compound  space group  theory  result
trigonal LiBiH₆  P312  DFT-HSE06  VRH shear modulus G 11.72 GPa; Hill Young's modulus EH 28.69 GPa; elastic stiffness coefficient c11 31.06 GPa; elastic stiffness coefficient c12 10.20 GPa; elastic stiffness coefficient c13 9.24 GPa; elastic stiffness coefficient c33 36.77 GPa
tetragonal BaCu₂AlS₄  I4̄2m  PET-OMAD-S (machine-learned potential)  VRH shear modulus G 24.62 GPa; Hill Young's modulus EH 65.68 GPa; Poisson's ratio (Hill) 0.334; polycrystalline P-wave velocity 4.799 km s⁻¹; transverse acoustic velocity vT in polycrystalline form 2.399 km s⁻¹; Debye temperature from elastic wave velocities 293.4 K
tetragonal SrPbBr₄  P4/mmm  DFT-PBEsol  VRH shear modulus G 10.71 GPa; Hill Young's modulus EH 29.09 GPa; elastic stiffness coefficient c11 48.32 GPa; elastic stiffness coefficient c12 35.65 GPa; elastic stiffness coefficient c13 18.84 GPa; elastic stiffness coefficient c33 65.42 GPa
CaPt3ZnAl  P2/m  PET-OMat-S (machine-learned potential)  VRH shear modulus G 48.13 GPa; Hill Young's modulus EH 127.7 GPa; Poisson's ratio (Hill) 0.326; polycrystalline P-wave velocity 4.117 km s⁻¹; transverse acoustic velocity vT in polycrystalline form 2.091 km s⁻¹; Debye temperature from elastic wave velocities 266.0 K
tetragonal MoAlC  P4/nmm  PET-MAD-S 1.6 (machine-learned potential)  VRH shear modulus G 62.43 GPa; Hill Young's modulus EH 168.6 GPa; elastic stiffness coefficient c11 325.9 GPa; elastic stiffness coefficient c12 179.0 GPa; elastic stiffness coefficient c13 121.3 GPa; elastic stiffness coefficient c33 236.9 GPa
tetragonal KCdP  P4/nmm  DFT-PBEsol  VRH shear modulus G 19.59 GPa; Hill Young's modulus EH 49.10 GPa; elastic stiffness coefficient c11 76.73 GPa; elastic stiffness coefficient c12 14.67 GPa; elastic stiffness coefficient c13 18.24 GPa
trigonal Al₆N₅P  P31m  DFT-PBEsol  VRH shear modulus G 96.31 GPa; Hill Young's modulus EH 243.5 GPa; elastic stiffness coefficient c11 312.4 GPa; elastic stiffness coefficient c12 119.5 GPa; elastic stiffness coefficient c13 91.99 GPa
CoRh3Fe2Ga2  Fmmm  MACE-MPA-0 (machine-learned potential)  VRH shear modulus G 75.47 GPa; Hill Young's modulus EH 202.4 GPa; highest phonon frequency at q = 0 for the cell used in the calculation 265.2 cm⁻¹; alloy formation enthalpy from the P4/mmm parent compounds Co₂FeGa and Rh₂FeGa 22.66 meV/atom; Poisson's ratio (Hill) 0.341; polycrystalline P-wave velocity 5.723 km s⁻¹